Relaxed structures from a DFT study of a Si dangling bond (backed by three Si) near the interface of HfO2 on Si(001)

They can include metastable forms and reference structures, such as a clean host or a free molecule. Learned potentials proposed many of the starting structures, and made any amorphous part.

A reaction's end (H5Hf39O90Si104, charge -1), relaxed in r2SCAN:
238
Lattice="10.8885 0 0 0 10.8885 0 -0.3885 -0.5417 31.6355" pbc="T T T"
O 1.343 9.33 0.15
O 1.213 4.13 0.255
Si 7.648 8.359 0.364
Si 0.174 10.46 0.4
Si 5.369 10.692 0.422
Si 2.424 3.05 0.527
Si 0.001 5.166 0.649
Si 7.462 3.158 0.72
Si 5.842 4.952 0.72
Si 2.408 8.198 0.673
Si 1.257 1.291 1.669
Si 9.339 9.449 1.681
Si 6.557 1.312 1.828
Si 9.325 3.997 1.914
Si 3.992 4.077 1.919
Si 6.717 6.772 1.886
Si 3.947 9.473 1.867
Si 1.164 6.722 1.958
Si 8.032 -0.046 3.099
Si 10.748 2.578 3.138
Si 2.575 -0.011 3.164
Si 5.304 8.1 3.22
Si 10.648 8.123 3.187
Si 5.24 2.63 3.272
Si 2.608 5.417 3.264
Si 8.076 5.445 3.284
Si 9.379 1.272 4.531
Si 1.214 3.989 4.524
Si 1.183 9.49 4.501
Si 6.689 9.49 4.521
Si 3.9 1.285 4.618
Si 6.654 4.034 4.561
Si 3.938 6.776 4.615
Si 9.409 6.776 4.646
Si 5.316 -0.069 5.915
Si 10.731 -0.073 5.901
Si 2.551 2.666 5.941
Si 8.031 2.66 5.896
Si 5.297 5.386 5.941
Si 10.784 5.373 5.924
Si 2.543 8.14 5.908
Si 8.014 8.141 5.936
Si 1.188 1.294 7.269
Si 6.671 1.303 7.284
Si 3.931 4.023 7.301
Si 9.393 4.021 7.263
Si 1.234 6.746 7.302
Si 6.662 6.764 7.28
Si 3.932 9.471 7.266
Si 9.39 9.474 7.299
Si 2.575 -0.048 8.611
Si 10.742 2.66 8.629
Si 8.043 5.402 8.612
Si 5.279 8.103 8.63
Si 8.035 -0.054 8.658
Si 5.305 2.662 8.654
Si 2.589 5.385 8.677
Si 10.741 8.1 8.658
Si 3.923 1.289 9.997
Si 9.391 1.329 10.015
Si 1.214 3.992 10.007
Si 6.684 4.06 9.978
Si 9.397 6.714 10.021
Si 3.956 6.751 10.03
Si 1.246 9.471 9.98
Si 6.65 9.456 9.98
Si 5.277 -0.086 11.337
Si -0.099 -0.031 11.335
Si 7.97 8.051 11.333
Si 2.577 2.644 11.379
Si 8.046 2.735 11.353
Si -0.097 5.371 11.385
Si 5.329 5.375 11.385
Si 2.595 8.129 11.356
Si 6.588 1.408 12.606
Si 9.341 9.486 12.555
Si 3.948 4.006 12.731
Si 1.271 6.779 12.737
Si 1.226 1.313 12.792
Si 9.402 4.053 12.79
Si 6.66 6.712 12.813
Si 3.919 9.457 12.774
Si 7.981 0.02 13.783
Si 10.623 8.106 13.895
Si 2.628 -0.012 14.142
Si 5.288 2.671 14.126
Si 2.673 5.408 14.093
Si 5.234 8.049 14.143
Si -0.089 2.716 14.163
Si 8.036 5.358 14.215
Si 1.757 8.806 14.725
Si 9.247 1.305 15.248
Si 6.699 9.57 15.152
Si 9.494 6.773 15.438
Si 1.343 4.083 15.521
Si 3.981 1.301 15.586
Si 6.635 3.976 15.598
Si 3.993 6.655 15.666
H 0.673 10.088 16.333
Si 8.143 8.356 16.452
Si 2.065 7.578 16.634
Si 10.263 -0.18 16.663
Si 5.574 -0.03 16.747
Si 0.381 5.866 16.729
Si 7.718 2.254 16.761
Si 2.928 2.959 16.91
Si 5.197 5.146 17.111
O 6.678 1.073 17.335
O 7.004 7.661 17.349
O 9.193 9.509 17.251
O 4.063 3.985 17.637
H 8.43 2.803 17.944
H 2.131 8.315 17.926
O 5.013 9.889 17.979
O 10.424 0.576 18.116
O -0.012 5.437 18.244
O 2.325 2.346 18.311
O 5.771 5.739 18.541
Hf 5.953 8.015 19.012
O 7.668 9.011 19.426
Hf 9.167 10.271 19.364
Hf 0.954 1.432 19.477
O 1.628 10.336 19.54
O 3.881 7.907 19.575
Hf 3.647 10.02 19.693
O 10.56 2.889 19.844
O 8.036 0.945 19.927
O 4.284 1.09 19.923
O 8.552 6.188 19.859
O 5.935 3.033 20.049
Hf 10.093 4.9 19.974
Hf 3.894 3.2 20.167
O 10.073 8.775 20.338
Hf 6.795 4.986 20.431
O 2.444 4.589 20.485
O 8.468 3.812 20.649
O 5.445 9.771 20.642
O 6.476 7.155 20.749
O 10.449 0.414 20.828
Hf 6.194 0.957 20.788
O 4.78 5.091 21.043
O 2.049 2.001 21.085
Hf 3.309 6.649 21.134
Hf 8.339 7.866 21.181
Hf 9.175 2.058 21.402
Hf 0.826 9.615 21.486
O 0.321 5.314 21.557
O 1.493 7.68 21.584
O 2.915 10.106 21.626
O 7.61 9.914 21.895
O 7.277 1.989 22.209
O 4.015 2.912 22.225
Hf 1.636 3.839 22.285
O 4.386 7.703 22.335
O 9.116 6.38 22.433
O 6.868 4.971 22.497
O -0.26 2.869 22.593
O 5.215 0.51 22.657
Hf 3.17 0.903 22.74
Hf 5.673 9.144 22.748
O 3.012 5.464 22.934
O 10.176 8.772 22.89
Hf 0.141 6.801 23.01
Hf 4.985 4.551 23.21
O 1.057 -0.211 23.273
O 7.384 7.984 23.255
O 9.191 0.802 23.423
O 2.018 2.292 23.691
Hf 8.598 9.784 23.725
Hf 7.81 6.029 24.022
Hf 0.187 1.512 24.098
Hf 6.765 1.516 24.112
O 0.848 5.076 24.071
O 5.933 3.265 24.413
O 1.626 7.762 24.352
O 6.649 10.382 24.432
O 3.288 -0.218 24.498
O 5.703 6.013 24.519
O 4.947 8.613 24.76
O 9.92 6.682 24.852
Hf 2.602 6.024 24.954
O 3.639 4.271 25.093
O 8.531 4.441 25.224
Hf 1.644 9.611 25.266
O 5.126 1.353 25.622
O 0.241 2.891 25.553
O 8.834 9.641 25.718
O 0.71 0.43 25.805
O 7.978 1.54 25.783
Hf 10.505 4.835 25.776
O 7.636 7.064 25.847
Hf 4.768 10.294 25.902
Hf 5.66 7.279 26.099
Hf 4.383 3.029 26.397
O 3.651 6.855 26.498
O 1.401 5.692 26.558
Hf 9.393 7.797 26.577
O 0.329 8.741 26.729
O 3.037 9.514 26.791
Hf 7.798 3.31 26.868
O 5.942 4.213 26.9
O 6.214 9.218 27.058
Hf 7.999 -0.113 27.328
O 2.507 2.717 27.344
Hf 0.476 1.851 27.368
O 9.773 3.408 27.371
O 9.883 6.02 27.522
O 9.811 0.523 27.875
O 4.487 0.335 27.956
O 7.094 1.723 28.043
Hf 2.339 6.692 28.131
O 6.109 6.75 28.113
O 8.887 8.923 28.226
O 1.429 0.242 28.556
O 3.678 5.305 28.686
Hf -0.076 9.743 28.688
O 4.732 2.97 28.761
O 7.824 4.346 28.755
Hf 3.115 9.949 28.818
Hf 5.856 4.909 28.888
Hf 10.097 4.651 29.03
O 1.629 8.482 28.999
O 0.534 2.996 29.1
O 6.924 -0.429 29.199
Hf 2.512 3.634 29.159
O 1.203 5.388 29.19
O 4.358 8.44 29.234
Hf 6.348 8.492 29.185
Hf 5.625 1.185 29.292
O 7.486 7.342 30.468
O 10.218 10.238 30.523
O 4.424 -0.043 30.65
O 2.795 2.415 30.724
O 5.36 4.859 30.802
H 7.276 2.284 30.872
O 9.781 5.117 30.927
H 2.667 6.985 31.146
O 6.093 8.999 31.557

A reaction's end (H5Hf39O90Si104, charge -1), relaxed in r2SCAN:
238
Lattice="10.8885 0 0 0 10.8885 0 -0.3885 -0.5417 31.6355" pbc="T T T"
O 1.358 9.355 0.154
O 1.209 4.153 0.274
Si 7.658 8.387 0.382
Si 0.177 10.473 0.395
Si 5.396 10.729 0.441
Si 2.415 3.068 0.543
Si 10.879 5.188 0.648
Si 7.47 3.178 0.738
Si 5.849 4.97 0.719
Si 2.419 8.223 0.684
Si 1.248 1.31 1.678
Si 9.349 9.473 1.697
Si 6.568 1.342 1.861
Si 9.324 4.026 1.933
Si 3.995 4.099 1.923
Si 6.715 6.794 1.891
Si 3.955 9.506 1.876
Si 1.161 6.748 1.96
Si 8.043 -0.021 3.12
Si 2.572 0.015 3.176
Si 10.747 2.602 3.151
Si 5.304 8.125 3.228
Si 10.653 8.15 3.203
Si 5.24 2.661 3.29
Si 2.607 5.441 3.266
Si 8.07 5.474 3.298
Si 1.216 4.016 4.533
Si 1.179 9.523 4.523
Si 6.69 9.514 4.532
Si 3.896 1.315 4.631
Si 9.381 1.302 4.552
Si 6.649 4.066 4.581
Si 3.934 6.803 4.622
Si 9.405 6.804 4.658
Si 5.314 -0.043 5.924
Si 10.726 -0.038 5.934
Si 8.027 2.688 5.913
Si 10.782 5.399 5.933
Si 2.541 8.166 5.921
Si 2.549 2.696 5.96
Si 5.291 5.418 5.96
Si 8.012 8.169 5.953
Si 1.188 1.331 7.299
Si 6.664 1.33 7.297
Si 3.925 4.055 7.323
Si 9.392 4.051 7.274
Si 1.227 6.774 7.314
Si 6.657 6.796 7.299
Si 3.931 9.498 7.277
Si 9.376 9.504 7.326
Si 2.576 -0.025 8.627
Si 8.039 5.429 8.622
Si 8.014 -0.024 8.687
Si 5.301 2.687 8.669
Si 10.736 2.704 8.657
Si 2.582 5.421 8.698
Si 5.275 8.136 8.652
Si 10.737 8.13 8.674
Si 3.91 1.319 10.017
Si 9.389 1.354 10.027
Si 1.204 4.045 10.047
Si 6.685 4.085 9.988
Si 9.378 6.756 10.035
Si 1.239 9.503 10.002
Si 6.62 9.491 10.027
Si 3.961 6.778 10.054
Si -0.103 -0.001 11.354
Si 5.248 -0.038 11.391
Si 2.57 2.674 11.404
Si 8.046 2.756 11.361
Si -0.137 5.415 11.419
Si 5.332 5.396 11.395
Si 7.963 8.09 11.367
Si 2.588 8.152 11.383
Si 6.605 1.429 12.634
Si 9.376 9.494 12.587
Si 3.954 4.035 12.738
Si 1.27 6.772 12.746
Si 1.226 1.328 12.818
Si 9.396 4.066 12.813
Si 6.65 6.732 12.828
Si 3.907 9.487 12.81
Si 8.018 0.05 13.81
Si -0.17 8.158 13.965
Si 5.295 2.699 14.139
Si 2.685 5.432 14.121
Si 2.555 -0.045 14.221
Si -0.083 2.747 14.194
Si 8.039 5.387 14.229
Si 5.228 8.07 14.168
Si 6.718 9.583 15.145
Si 9.281 1.321 15.302
Si 9.537 6.77 15.432
Si 1.341 4.137 15.549
Si 1.172 9.345 15.455
Si 3.999 1.304 15.578
Si 6.617 4.036 15.609
Si 3.876 6.773 15.684
Si 8.154 8.334 16.423
Si 10.377 10.585 16.542
Si 5.619 -0.023 16.754
Si 7.722 2.306 16.776
Si 0.457 5.974 16.766
Si 2.93 2.978 16.905
Si 2.086 7.744 16.928
Si 5.147 5.229 17.093
O 9.202 9.491 17.199
O 6.689 1.114 17.323
O 7.026 7.644 17.331
H 2.876 0.088 17.515
H 2.577 10.277 17.493
O 4.055 4.025 17.593
O 10.619 0.422 18.015
H 8.42 2.854 17.966
O 5.122 9.88 17.992
O -0.011 5.426 18.227
O 2.36 2.362 18.321
O 5.755 5.765 18.529
Hf 5.983 8.011 19.007
Hf 9.235 10.231 19.293
O 7.718 8.989 19.416
Hf 0.979 1.397 19.464
O 3.913 7.876 19.584
O 1.611 10.291 19.639
Hf 3.638 9.968 19.657
O 10.567 2.843 19.789
O 8.067 0.887 19.868
O 4.297 1.045 19.911
Hf 10.106 4.869 19.944
O 8.57 6.165 19.851
O 5.946 3.008 20.011
Hf 3.915 3.159 20.163
O 10.099 8.749 20.319
Hf 6.805 4.966 20.412
O 2.458 4.554 20.479
O 8.478 3.779 20.61
O 5.451 9.725 20.613
Hf 6.221 0.882 20.746
O 6.502 7.142 20.742
O 10.451 0.392 20.789
O 4.794 5.058 21.029
O 2.069 1.966 21.074
Hf 3.316 6.608 21.112
Hf 8.365 7.852 21.166
Hf 9.182 2.021 21.356
O 0.322 5.277 21.539
Hf 0.848 9.575 21.484
O 1.502 7.641 21.59
O 2.964 10.058 21.634
O 7.578 9.906 21.895
O 7.286 1.945 22.153
O 4.037 2.877 22.219
Hf 1.642 3.805 22.269
O 4.399 7.641 22.327
O 9.117 6.351 22.423
O 6.88 4.957 22.471
O 5.235 0.479 22.637
O -0.252 2.824 22.557
Hf 3.193 0.873 22.718
Hf 5.661 9.104 22.724
O 3.019 5.42 22.925
O 10.149 8.734 22.867
Hf 0.138 6.764 22.996
Hf 5.005 4.52 23.195
O 7.384 7.965 23.249
O 1.055 -0.255 23.27
O 9.182 0.775 23.41
O 2.02 2.254 23.671
Hf 8.587 9.755 23.712
Hf 7.807 6.01 24.004
Hf 0.189 1.478 24.076
Hf 6.775 1.492 24.062
O 0.846 5.041 24.055
O 1.625 7.725 24.348
O 6.01 3.258 24.372
O 3.291 -0.247 24.483
O 5.699 5.988 24.508
O 6.633 10.362 24.45
O 4.94 8.583 24.745
O 9.919 6.655 24.842
Hf 2.607 5.981 24.932
O 3.651 4.224 25.087
O 8.529 4.421 25.202
Hf 1.649 9.582 25.245
O 0.229 2.856 25.534
O 5.106 1.359 25.572
O 8.839 9.614 25.704
O 0.713 0.4 25.794
O 7.972 1.512 25.763
Hf 10.495 4.801 25.758
O 7.629 7.035 25.844
Hf 4.793 10.285 25.862
Hf 5.65 7.255 26.087
Hf 4.349 2.987 26.418
O 1.395 5.641 26.535
O 3.641 6.816 26.49
Hf 9.39 7.771 26.561
O 0.332 8.71 26.726
Hf 7.771 3.289 26.825
O 3.056 9.478 26.767
O 5.912 4.185 26.889
O 6.217 9.201 27.045
Hf 7.992 -0.126 27.298
O 2.479 2.692 27.35
O 9.749 3.376 27.35
Hf 0.457 1.823 27.352
O 9.879 5.99 27.507
O 4.483 0.337 27.924
O 9.806 0.488 27.864
O 7.088 1.712 28.018
Hf 2.296 6.647 28.101
O 6.088 6.737 28.114
O 8.88 8.891 28.215
O 1.423 0.213 28.544
O 7.807 4.335 28.732
O 3.646 5.288 28.693
Hf -0.082 9.714 28.678
O 4.71 2.955 28.766
Hf 3.114 9.919 28.761
Hf 5.834 4.89 28.871
Hf 10.053 4.617 29.013
O 1.64 8.449 28.981
O 0.5 2.966 29.095
O 6.934 -0.434 29.178
Hf 2.474 3.616 29.163
O 1.169 5.357 29.179
Hf 6.381 8.486 29.17
Hf 5.62 1.169 29.27
O 4.406 8.497 29.284
O 7.503 7.365 30.49
O 10.215 10.224 30.516
O 4.476 0.02 30.683
O 2.77 2.419 30.737
O 5.375 4.861 30.798
H 7.294 2.291 30.898
O 9.766 5.105 30.918
H 2.68 7.001 31.164
O 6.122 9.036 31.595

A reaction's end (H5Hf39O90Si104, charge -1), relaxed in r2SCAN:
238
Lattice="10.8885 0 0 0 10.8885 0 -0.3885 -0.5417 31.6355" pbc="T T T"
O 1.34 9.341 0.155
O 1.201 4.144 0.269
Si 7.646 8.378 0.382
Si 0.169 10.471 0.399
Si 5.371 10.71 0.432
Si 2.413 3.066 0.542
Si 7.454 3.171 0.736
Si 5.838 4.967 0.721
Si 10.876 5.182 0.651
Si 2.402 8.213 0.691
Si 1.243 1.306 1.678
Si 9.335 9.471 1.695
Si 6.547 1.331 1.849
Si 9.313 4.019 1.928
Si 3.984 4.098 1.927
Si 6.705 6.789 1.895
Si 3.938 9.497 1.881
Si 1.148 6.74 1.971
Si 8.025 -0.026 3.117
Si 10.737 2.595 3.15
Si 2.56 0.01 3.18
Si 5.293 8.118 3.232
Si 10.637 8.146 3.206
Si 5.227 2.654 3.289
Si 2.598 5.435 3.276
Si 8.061 5.466 3.299
Si 1.204 4.005 4.536
Si 1.166 9.517 4.528
Si 6.677 9.509 4.535
Si 3.884 1.31 4.635
Si 9.367 1.296 4.55
Si 6.638 4.059 4.583
Si 3.923 6.798 4.631
Si 9.393 6.798 4.663
Si 5.301 -0.048 5.928
Si 10.71 -0.044 5.937
Si 8.016 2.683 5.915
Si 10.772 5.391 5.932
Si 2.529 8.163 5.928
Si 2.536 2.687 5.965
Si 5.28 5.411 5.966
Si 7.997 8.163 5.956
Si 1.172 1.325 7.306
Si 6.651 1.325 7.298
Si 3.911 4.048 7.329
Si 9.38 4.048 7.275
Si 1.215 6.766 7.314
Si 6.643 6.793 7.307
Si 3.919 9.495 7.286
Si 9.36 9.499 7.33
Si 2.558 -0.033 8.635
Si 8.033 5.428 8.622
Si 7.997 -0.029 8.688
Si 5.29 2.682 8.671
Si 10.72 2.699 8.66
Si 2.571 5.419 8.7
Si 5.261 8.133 8.661
Si 10.72 8.114 8.666
Si 3.897 1.316 10.02
Si 9.37 1.349 10.026
Si 1.189 4.045 10.045
Si 6.684 4.079 9.982
Si 9.368 6.752 10.045
Si 1.224 9.471 9.994
Si 6.609 9.488 10.038
Si 3.948 6.772 10.063
Si -0.124 -0.029 11.322
Si 5.232 -0.04 11.394
Si 2.557 2.682 11.388
Si 8.031 2.752 11.357
Si 5.335 5.392 11.385
Si 10.738 5.413 11.424
Si 2.563 8.133 11.388
Si 7.955 8.088 11.374
Si 6.579 1.442 12.631
Si 9.349 9.506 12.595
Si 3.96 4.026 12.721
Si 1.199 1.316 12.753
Si 9.377 4.066 12.81
Si 6.64 6.734 12.83
Si 1.245 6.763 12.773
Si 3.881 9.477 12.803
Si 7.981 0.06 13.784
Si 10.692 8.162 13.938
Si -0.127 2.666 14.119
Si 5.271 2.695 14.133
Si 2.691 5.398 14.079
Si 5.21 8.075 14.148
Si 2.544 -0.002 14.172
Si 8.018 5.375 14.228
Si 6.636 9.643 15.123
Si 9.214 1.33 15.292
Si 1.498 3.853 15.363
Si 9.412 6.884 15.407
Si 1.093 9.471 15.384
Si 3.976 1.298 15.566
Si 6.592 4.022 15.604
Si 3.926 6.701 15.661
H 0.623 5.096 15.929
Si 8.053 8.424 16.389
Si 10.308 -0.26 16.526
Si 2.049 7.782 16.643
Si 5.551 -0.007 16.737
Si 7.669 2.297 16.773
Si 2.97 2.923 16.91
Si 0.209 6.35 16.881
Si 5.156 5.195 17.102
O 9.133 9.544 17.183
O 6.624 1.119 17.338
O 6.976 7.672 17.321
O 4.051 4.009 17.612
O 10.602 0.431 18.005
H 8.377 2.845 17.959
H 2.387 8.377 17.955
O 5.013 9.897 17.97
O 2.392 2.315 18.321
O 0.029 5.533 18.259
O 5.762 5.753 18.529
Hf 5.976 8.003 19.013
Hf 9.223 10.236 19.276
Hf 0.986 1.396 19.443
O 7.711 8.99 19.411
O 3.91 7.877 19.582
O 1.665 10.301 19.552
Hf 3.671 9.99 19.683
O 10.578 2.854 19.767
O 8.586 6.158 19.845
O 8.081 0.899 19.874
O 4.316 1.055 19.951
O 5.962 3.01 20.03
Hf 10.124 4.868 19.956
Hf 3.926 3.166 20.161
O 10.11 8.754 20.288
Hf 6.822 4.963 20.42
O 2.469 4.557 20.478
O 8.501 3.784 20.636
O 5.474 9.726 20.623
O 6.519 7.131 20.737
O 10.478 0.387 20.772
Hf 6.241 0.895 20.763
O 4.807 5.064 21.034
O 2.069 1.965 21.066
Hf 3.332 6.614 21.125
Hf 8.381 7.855 21.157
Hf 9.203 2.019 21.36
O 0.338 5.275 21.544
Hf 0.852 9.584 21.465
O 1.51 7.647 21.573
O 2.947 10.066 21.631
O 7.604 9.911 21.891
O 7.309 1.947 22.17
O 4.028 2.892 22.221
Hf 1.665 3.803 22.273
O 4.416 7.66 22.327
O 9.133 6.354 22.416
O 6.893 4.952 22.479
O 5.245 0.484 22.643
O -0.229 2.823 22.551
Hf 3.2 0.877 22.717
Hf 5.688 9.114 22.739
O 10.168 8.738 22.838
O 3.031 5.434 22.928
Hf 0.156 6.769 22.993
Hf 5.013 4.528 23.2
O 7.406 7.968 23.241
O 1.059 -0.254 23.263
O 9.209 0.774 23.402
O 2.037 2.254 23.677
Hf 8.612 9.758 23.709
Hf 7.827 6.013 24.005
Hf 0.204 1.48 24.079
Hf 6.787 1.492 24.079
O 0.861 5.045 24.058
O 1.637 7.733 24.341
O 5.99 3.251 24.381
O 6.662 10.361 24.438
O 3.304 -0.246 24.48
O 5.72 5.992 24.509
O 9.935 6.661 24.837
O 4.962 8.59 24.75
Hf 2.617 5.992 24.941
O 3.661 4.238 25.088
O 8.543 4.424 25.208
Hf 1.662 9.586 25.25
O 0.245 2.862 25.535
O 5.129 1.347 25.59
O 8.859 9.619 25.701
O 0.73 0.406 25.793
O 7.991 1.518 25.764
Hf 10.514 4.808 25.762
O 7.649 7.046 25.837
Hf 4.791 10.281 25.88
Hf 5.672 7.258 26.091
Hf 4.376 2.996 26.408
O 1.41 5.659 26.543
O 3.659 6.83 26.488
Hf 9.41 7.776 26.564
O 0.348 8.714 26.723
Hf 7.797 3.29 26.841
O 3.059 9.493 26.777
O 5.937 4.187 26.892
O 6.23 9.202 27.047
Hf 8.009 -0.132 27.305
O 2.505 2.696 27.345
Hf 0.478 1.829 27.355
O 9.774 3.384 27.354
O 9.893 5.996 27.509
O 4.5 0.329 27.937
O 9.821 0.497 27.861
O 7.102 1.705 28.021
Hf 2.331 6.665 28.112
O 6.116 6.734 28.111
O 8.898 8.899 28.213
O 1.437 0.222 28.547
O 7.827 4.329 28.739
O 3.674 5.288 28.681
Hf -0.067 9.722 28.684
O 4.734 2.953 28.767
Hf 3.128 9.931 28.793
Hf 5.856 4.89 28.879
Hf 10.086 4.627 29.019
O 1.646 8.461 28.99
O 0.527 2.975 29.092
O 6.941 -0.442 29.187
Hf 2.502 3.62 29.16
O 1.198 5.367 29.18
O 4.389 8.453 29.247
Hf 6.371 8.481 29.177
Hf 5.639 1.167 29.28
O 7.495 7.356 30.488
O 10.22 10.232 30.515
O 4.443 -0.024 30.654
O 2.781 2.424 30.739
O 5.373 4.862 30.798
H 7.27 2.288 30.89
O 9.777 5.112 30.916
H 2.665 6.992 31.171
O 6.097 9.018 31.578

A reaction's end (H5Hf39O90Si104, charge -1), relaxed in r2SCAN:
238
Lattice="10.8885 0 0 0 10.8885 0 -0.3885 -0.5417 31.6355" pbc="T T T"
O 1.348 9.357 0.155
O 1.2 4.154 0.275
Si 7.649 8.39 0.385
Si 0.17 10.48 0.393
Si 5.38 10.725 0.436
Si 2.412 3.077 0.542
Si 10.874 5.194 0.647
Si 7.458 3.183 0.738
Si 5.839 4.976 0.719
Si 2.408 8.226 0.689
Si 1.24 1.318 1.675
Si 9.339 9.482 1.697
Si 6.551 1.345 1.855
Si 9.313 4.033 1.929
Si 3.985 4.11 1.926
Si 6.703 6.8 1.894
Si 3.942 9.511 1.88
Si 1.149 6.754 1.965
Si 8.028 -0.013 3.118
Si 10.736 2.609 3.149
Si 2.559 0.023 3.176
Si 5.293 8.131 3.231
Si 10.64 8.158 3.205
Si 5.228 2.668 3.289
Si 2.596 5.449 3.272
Si 8.059 5.479 3.298
Si 1.201 4.022 4.535
Si 1.167 9.533 4.526
Si 6.677 9.522 4.534
Si 3.882 1.324 4.631
Si 9.366 1.311 4.551
Si 6.637 4.073 4.582
Si 3.92 6.813 4.628
Si 9.392 6.812 4.659
Si 5.3 -0.034 5.925
Si 10.71 -0.028 5.936
Si 8.014 2.697 5.916
Si 10.767 5.407 5.934
Si 2.528 8.18 5.928
Si 2.535 2.703 5.962
Si 5.279 5.426 5.962
Si 7.998 8.176 5.954
Si 1.173 1.341 7.303
Si 6.648 1.339 7.298
Si 3.91 4.065 7.324
Si 9.378 4.061 7.279
Si 1.209 6.786 7.313
Si 6.643 6.805 7.302
Si 3.92 9.511 7.285
Si 9.36 9.513 7.328
Si 2.56 -0.013 8.635
Si 8.024 5.439 8.629
Si 7.995 -0.016 8.688
Si 5.284 2.696 8.671
Si 10.722 2.715 8.663
Si 2.565 5.436 8.692
Si 5.266 8.147 8.658
Si 10.719 8.138 8.677
Si 3.892 1.337 10.026
Si 9.371 1.359 10.026
Si 1.189 4.069 10.045
Si 6.667 4.093 9.991
Si 9.36 6.768 10.045
Si 1.223 9.508 10.004
Si 6.607 9.502 10.04
Si 3.942 6.788 10.051
Si -0.123 0.002 11.351
Si 5.225 -0.029 11.402
Si 2.548 2.702 11.405
Si 8.027 2.759 11.36
Si 5.309 5.407 11.394
Si 10.738 5.432 11.43
Si 7.954 8.105 11.387
Si 2.574 8.159 11.387
Si 6.588 1.434 12.64
Si 9.383 9.493 12.614
Si 1.208 1.34 12.793
Si 3.942 4.051 12.753
Si 9.378 4.071 12.807
Si 6.616 6.744 12.828
Si 1.251 6.796 12.765
Si 3.867 9.509 12.821
Si 8.004 0.053 13.815
Si -0.131 8.213 14.019
Si 2.659 5.437 14.138
Si 2.483 -0.041 14.217
Si -0.117 2.724 14.178
Si 5.276 2.698 14.152
Si 8.006 5.384 14.209
Si 5.201 8.096 14.174
Si 6.697 9.596 15.155
Si 9.262 1.305 15.322
Si 9.49 6.786 15.388
Si 1.327 4.084 15.531
Si 3.952 1.284 15.557
Si 6.629 4.014 15.612
Si 1.236 9.346 15.555
Si 3.946 6.717 15.709
Si 8.139 8.345 16.425
Si 10.397 10.574 16.524
Si 5.56 -0.017 16.745
Si 0.281 5.821 16.724
Si 7.702 2.279 16.788
Si 2.943 2.948 16.903
Si 5.182 5.176 17.11
Si 2.13 7.237 17.134
O 9.205 9.482 17.192
O 6.637 1.108 17.333
O 7.006 7.649 17.327
O 4.111 3.946 17.598
O 10.607 0.426 18.007
H 8.383 2.825 17.987
O 5.022 9.886 17.968
H 2.598 6.138 18.134
H 2.001 8.325 18.129
O -0.207 5.263 18.164
O 2.375 2.337 18.321
O 5.778 5.74 18.541
Hf 5.993 7.998 19.02
Hf 9.24 10.224 19.275
Hf 0.986 1.385 19.444
O 7.724 8.981 19.408
O 3.942 7.897 19.586
O 1.67 10.299 19.554
Hf 3.674 9.979 19.684
O 10.563 2.812 19.818
O 8.082 0.878 19.88
O 4.317 1.048 19.934
O 8.561 6.149 19.863
O 5.962 2.999 20.032
Hf 10.078 4.831 19.973
Hf 3.923 3.15 20.15
O 10.119 8.734 20.281
Hf 6.811 4.956 20.423
O 2.465 4.527 20.483
O 8.476 3.756 20.647
O 5.486 9.733 20.621
O 10.48 0.359 20.78
Hf 6.24 0.896 20.761
O 6.513 7.144 20.758
O 4.799 5.055 21.024
O 2.073 1.944 21.071
Hf 3.32 6.595 21.087
Hf 8.39 7.847 21.165
Hf 9.206 1.989 21.375
O 0.344 5.265 21.536
Hf 0.855 9.569 21.463
O 1.509 7.633 21.561
O 2.95 10.055 21.632
O 7.611 9.884 21.892
O 7.305 1.933 22.178
O 4.035 2.876 22.215
Hf 1.659 3.789 22.269
O 4.397 7.644 22.309
O 9.13 6.329 22.416
O 6.881 4.94 22.482
O 5.244 0.469 22.642
O -0.234 2.813 22.566
Hf 3.205 0.867 22.714
Hf 5.685 9.081 22.72
O 10.158 8.715 22.826
O 3.025 5.426 22.915
Hf 0.154 6.75 22.983
Hf 5 4.518 23.193
O 1.052 -0.28 23.272
O 7.406 7.95 23.252
O 9.216 0.757 23.395
O 2.038 2.237 23.677
Hf 8.608 9.745 23.707
Hf 7.822 5.998 24.004
Hf 0.208 1.464 24.081
Hf 6.773 1.481 24.079
O 0.859 5.032 24.054
O 1.63 7.722 24.333
O 5.97 3.239 24.39
O 6.661 10.35 24.439
O 3.3 -0.26 24.479
O 5.712 5.979 24.507
O 4.96 8.573 24.74
O 9.932 6.648 24.834
Hf 2.614 5.986 24.927
O 3.649 4.229 25.076
O 8.541 4.408 25.204
Hf 1.659 9.574 25.242
O 0.245 2.849 25.536
O 5.122 1.331 25.586
O 8.859 9.605 25.701
O 0.731 0.393 25.797
O 7.988 1.508 25.758
Hf 10.511 4.795 25.755
O 7.645 7.024 25.843
Hf 4.793 10.264 25.868
Hf 5.668 7.244 26.086
Hf 4.377 2.99 26.389
O 1.406 5.647 26.532
O 3.655 6.817 26.482
Hf 9.406 7.762 26.559
O 0.347 8.699 26.724
Hf 7.794 3.281 26.837
O 3.061 9.472 26.772
O 5.932 4.18 26.888
O 6.229 9.19 27.042
Hf 8.007 -0.139 27.298
O 2.506 2.686 27.338
Hf 0.478 1.818 27.354
O 9.77 3.371 27.353
O 9.893 5.982 27.506
O 4.497 0.319 27.929
O 9.82 0.484 27.858
O 7.101 1.699 28.014
Hf 2.318 6.651 28.099
O 6.108 6.727 28.112
O 8.896 8.886 28.211
O 1.436 0.21 28.547
O 7.822 4.323 28.736
O 3.668 5.285 28.679
Hf -0.07 9.709 28.678
O 4.73 2.947 28.767
Hf 3.125 9.917 28.775
Hf 5.85 4.882 28.874
Hf 10.083 4.615 29.014
O 1.646 8.446 28.986
O 0.527 2.964 29.09
O 6.944 -0.446 29.179
Hf 2.503 3.612 29.151
O 1.193 5.355 29.175
Hf 6.38 8.476 29.169
Hf 5.633 1.159 29.268
O 4.403 8.468 29.268
O 7.499 7.364 30.495
O 10.215 10.229 30.511
O 4.459 -0.003 30.665
O 2.779 2.43 30.742
O 5.371 4.865 30.796
H 7.281 2.297 30.896
O 9.774 5.114 30.911
H 2.671 7.002 31.171
O 6.108 9.034 31.593
